First-principles data

According to DFT (LDA), a bilayer of HfSSe (S-Hf-Se from the bottom) on HfSe2 midway between AbC AbC and AbC BcA stacking (sites lettered from the bottom, anions in capitals, strained to a common lattice) (remark: not checked against measurements; rough, as the gap is nearly or fully closed) has a relative energy with respect to AbC AbC stacking of 33.18 meV per unit cell, a perpendicular distance between facing atomic planes of neighbouring layers of 3.022 Å and an electrostatic potential step Δφ across the slab (vacuum above minus below) of -71.7 mV. According to r2SCAN+rVV10//rev-vdW-DF2, gaseous Be2Cl4 in the saturated vapor over solid BeCl2 (extended framework, space group I41/acd, primitive cell containing 16 formula units) (remark: the same calculation in rev-vdW-DF2 missed its lab check on differences between like compounds; melting and decomposition are ignored) has a mole fraction x at the 1 Torr vapor-pressure temperature of 0.27. At the DFT-r2SCAN level, a Zn atom (bonded to 3 O; to 4 O without the defect; 1.82 Å from the defect) at an O vacancy (charge 0; the missing O was bonded to 3 In and 1 Zn; nearest metals In at 1.6 Å, Zn at 1.8 Å, In at 2.0 Å, In at 2.9 Å and In at 3.7 Å) in non-crystalline In-Zn oxide of metal composition In:Zn = 2:1 (remark: such values missed their lab check; a learned potential made the glass; includes a lasting rearrangement of the glass) shows a C_Q(⁶⁷Zn) of 30.7 MHz and an electric field gradient asymmetry parameter of 0.58. At the DFT-r2SCAN level, a defect pair of hafnium-site silicon and oxygen-site fluorine (Si_Hf–F_O) in ferroelectric orthorhombic hafnium oxide (C1-symmetric defect at the 3-fold O site, q = +1) shows an interatomic distance d_Si–O from the defect Si, averaged over 3 adjacent O atoms of 1.630 Å, a minimum F-Hf bond distance at the defect site of 2.072 Å and a net μ_spin of 0 Bohr magnetons. According to binary-encounter-Bethe (BEB) theory on G0W0 levels//ωB97X-D3(BJ), gaseous BF(OH2) (name: aquafluoroboron) (remark: not checked against measurements) has a total electron impact ionisation cross-section at 12 eV of 0.159 Å², a total electron impact ionisation cross-section at 15 eV of 0.612 Å², a total electron impact ionisation cross-section at 20 eV of 1.55 Å², a total electron impact ionisation cross-section at 30 eV of 3.25 Å², a total electron impact ionisation cross-section at 50 eV of 4.86 Å² and a total electron impact ionisation cross-section at 70 eV of 5.39 Å². At the r2SCAN+rVV10//rev-vdW-DF2 level, CH3NH2* → CH3NH* + H* on the Al-terminated NiAl(100) surface (remark: the same calculation in rev-vdW-DF2 missed its lab check) shows an ETS − EIS, with the adsorbed reactant as initial state of 0.96 eV and an Ea,app (from the gas-phase reactant) of -0.64 eV. According to ωB97M-V without VV10//ωB97X-D3(BJ), gaseous ScCl2(OtBu) (name: (tert-butoxo)dichloroscandium) has a net dipole moment of 3.81 D. According to LAK with a full core hole on r2SCAN geometries, an O atom (of a hydroxyl; neighbours Zn at 2.04 Å (which has 4 O), In at 2.20 Å (6 O), Zn at 2.25 Å (4 O); H at 0.965 Å; 0.97 Å from the defect) at interstitial H (charge +1; as a hydroxyl; nearest metals Zn at 2.6 Å, In at 2.7 Å, Zn at 2.8 Å, In at 2.9 Å and In at 3.2 Å) in non-crystalline In-Zn oxide of metal composition In:Zn = 5:1 (remark: such values missed their lab check; a learned potential made the glass) has a shift in the O K-edge absorption threshold with respect to the same atom without the defect of 1.84 eV and a shift of the intensity-weighted mean energy of the O K-edge absorption vs. the same atom with the defect absent of 0.79 eV. According to r2SCAN+rVV10, SnS-type Janus monolayer PbSnTe2 having Sn–Te atoms on the top face and Pb–Te atoms on the bottom face (single-domain polarization reversal in a frozen cell, reaction coordinate s = path length in all-atom coordinates) (remark: not checked against measurements) has a polar cation displacement in the armchair direction at s = 0.36 Å of -0.10 Å, a polar cation displacement in the armchair direction at s = 0.41 Å of -0.13 Å and a polar cation displacement in the armchair direction at s = 0.46 Å of -0.15 Å. According to HSE06 (partly with r2SCAN force constants) + T-matrix and Boltzmann transport, indium-site manganese (Mn_In) in indium gallium zinc oxide (space group R3m) (ordered structure, charge state +1, 3 unpaired electrons, phonon-carrier scattering neglected, defect concentration 1×10²⁰ cm⁻³, directionally averaged) (remark: the same calculation in r2SCAN missed its lab check on dopants that give free carriers; the defect's scattering is probably a little low; leaves out scattering by the defect's spin or reorientation; the change in the bonds probably reaches beyond the atoms calculated; the real, disordered material conducts heat much less well) has a phonon heat conductivity at a temperature of 200 K of 36.5 W/(m·K), a phonon heat conductivity at a temperature of 400 K of 15.8 W/(m·K) and a phonon heat conductivity at a temperature of 600 K of 10.1 W/(m·K). According to rev-vdW-DF2//r2SCAN+rVV10, the reaction N2H4(g) → N2H3* + H* (dissociative adsorption; N2H3 goes to the In atom and H to the N atom) at two bonded surface atoms (bare In and bare N) on unpassivated clean InN(10-10) surface (surface cell area 1.61 nm²) (remark: not checked against measurements) has an E_ads before reaction (negative = bound) of -1.74 eV and a reaction energy with the separated reactants as the zero of energy, to the product of -2.54 eV. According to HSE06 (partly with r2SCAN force constants) + T-matrix and Boltzmann transport, a nickel substitutional (Ni_C) in diamond (carbon) (charge state +2, free-carrier scattering neglected) (remark: the same calculation in r2SCAN missed its lab check on dopants that give free carriers; rough, as it's largely extrapolated to long waves; from a small supercell, whose images affect the defect strongly) has a lattice thermal conductivity κL (300 K, 1e21 defects/cm³) of 194 W/(m·K). According to DFT-r2SCAN, an In atom (bonded to 6 O; 2.98 Å from the defect) at interstitial H (charge -1; as a hydroxyl; nearest metals Zn at 2.3 Å, Zn at 2.4 Å, Ga at 2.6 Å, In at 2.6 Å and In at 3.0 Å) in In-Ga-Zn oxide (amorphous, 1:3:2 metal atomic ratio) (remark: not checked against measurements; a learned potential made the glass; metals trap two of the electrons, and in HSE06 such forms are almost never as stable as charge +1; without the cell's charged background, about 0.2 eV higher per unit of positive charge; with the core hole its sign may differ) has an In 1s binding energy shift in the initial-state approximation, relative to the In mean in the pristine film of -0.10 eV and an In 1s binding energy shift in the initial-state approximation, relative to the same atom without the defect of 0.03 eV. At the r2SCAN ΔSCF level, an O atom (of a hydroxyl; neighbours In at 2.17 Å (which has 5 O), Zn at 2.18 Å (5 O), In at 2.36 Å (5 O); H at 0.985 Å; 0.98 Å from the defect) at interstitial H (charge -1; as a hydroxyl; nearest metals Zn at 2.5 Å, Zn at 2.5 Å, In at 2.6 Å, In at 2.9 Å and In at 3.1 Å) in non-crystalline In-Zn oxide of metal composition In:Zn = 1:1 (remark: a learned potential made the glass; it may ionize in a larger cell; metals trap two of the electrons, and in HSE06 such forms are almost never as stable as charge +1; includes a lasting rearrangement of the glass; without the cell's charged background, about 0.2 eV higher per unit of positive charge) shows an O 1s core-level shift (CLS) from the mean O binding energy in the pristine film of 1.53 eV. At the ωB97M-V/SMD//B3LYP-D4 level, W-O cleavage by aqueous acetic acid in a WO2(OH)-OWO2OH cluster representing WO3 (3 additional explicit water molecules, 1 M etchant, pathway in which the metal first binds the incoming group) (remark: this method missed its lab check; includes the metal's uptake of water; the metal may hold too few waters; forms with a further bridge, which can be much lower, were left out) shows a Gibbs free energy of the product complex relative to the separated reactants at 25 °C of -21.4 kJ mol⁻¹. At the rev-vdW-DF2 level, the reaction (CH3)2NNH2* → CH3N(CH2)NH2* + H* on Mo(110) precovered with 1.1 PhMe per nm² (1.75 nm² cell) (remark: this method missed its lab check on clean surfaces' barriers) shows an ETS − EIS, with the adsorbed reactant as initial state of 0.44 eV. According to PBE0-D3(BJ)//ωB97X-D3(BJ), the gas-phase formation of B(CH3)2(SCH3) and CH4 from B(CH3)3 and CH3SH by protonolysis has a molar reaction enthalpy ΔrH at T = 298 K of -92.0 kJ mol⁻¹. According to r2SCAN+rVV10, the etch step (*Si)2(*SiCl)SiCl + Cl(g) → (*Si)2SiCl2 + *SiCl• (Cl• breaking the Si-Si dimer bond; biaxially strained by -2%) on (2×1) Si(100) with Cl on every dimer atom, one each (surface unit cell of 1.14 nm²) (remark: its electronic state is in doubt; the saddle may be that of another motion) has a zero-point correction to the activation barrier (from an intermediate) of -0.01 eV. According to DFT-HSE06, lanthanum-site antimony (Sb_La) in hexagonal lanthanum oxide (space group P-3m1) (net spin moment: 0 μB for charge +2, 1 μB for charge +1, metastable defect configuration for charge +1) (remark: one charge is never the lowest (negative U); such values missed their lab check) has a Franck–Condon shift dFC in charge state +2, from the geometry of charge state +1 of 2.52 eV and a Franck–Condon shift dFC in charge state +1, from the geometry of charge state +2 of 1.56 eV. According to DD-r2SCAN, a defect pair of a hydrogen interstitial and oxygen-site fluorine (H_i–F_O) in corundum (alumina) (net spin moment: 0 μB for charge +2, 1 μB for charge +1, metastable defect configuration for charge +2) (remark: one charge is never the lowest (negative U); the pair isn't bound at some charges; such values missed their lab check) has an optical ionization energy (vertical) for electron detrapping from charge +1 of 8.31 eV and a vertical transition energy for radiative hole capture, initial charge state +1 of 1.84 eV. According to RPBE//r2SCAN+rVV10, the reaction Ge-O-H* + InMe3 → Ge-O-InMe2* + CH4 (next cycle's ligand exchange; following O-H* + GeCl4 → O-GeCl3* + HCl and then O-GeCl3* + H2O → O-GeCl2(OH)* + HCl and then O-GeCl2(OH)* + H2O → O-GeCl(OH)2* + HCl and then O-GeCl(OH)2* + H2O → O-Ge(OH)3* + HCl; the grafted Ge is bonded to one O of the surface) on (101) surface of α-cristobalite SiO2 with 4.9 Q³ silanols per nm² (1.63 nm² surface cell) (remark: r2SCAN+rVV10 missed its lab check on barriers) has an activation energy from the adsorbed state of 0.63 eV, an E(TS) − E(separated reactants) of 0.67 eV, an Ea,rev (from adsorbed products) of 1.43 eV and an effective activation barrier E_eff (maximum height of any state above any preceding state, desorption included) of 0.67 eV. At the r2SCAN + one-dimensional multiphonon theory with HSE06 coupling level, tin-site bismuth (Bi_Sn) in rutile tin dioxide (space group P4_2/mnm) (net spin moment: 0 μB for charge +1, 1 μB for charge 0) (remark: from an extrapolated curve; near or past the s-wave limit, so it only shows fast capture; such values missed their lab check badly, and real capture can be far faster) shows a direct multiphonon-emission cross section for conduction-band electron capture at 300 K, q = +1 of 1.8e-13 cm². According to DFT-r2SCAN, an O atom (bonded to 1 Ga and 2 Zn at 1.79 to 2.00 Å) in non-crystalline Ga-Zn oxide of metal composition Ga:Zn = 1:5 (no defects, quench #4) (remark: such values missed their lab check; a learned potential made the glass) has a ¹⁷O QCC (C_Q) of 5.17 MHz and an electric field gradient asymmetry parameter of 0.51. At the rev-vdW-DF2//r2SCAN+rVV10 level, the reaction Cd(TMEDA)* + 2 F* → Cd vacancy + CdF2(TMEDA)(g) (TMEDA = tetramethylethylenediamine) at a top Cd atom (originally bonded to 7 F) on CdF2(111) (1.50 nm² cell) (remark: not checked against measurements) shows a desorption energy (E_des) of the etch product of 3.63 eV.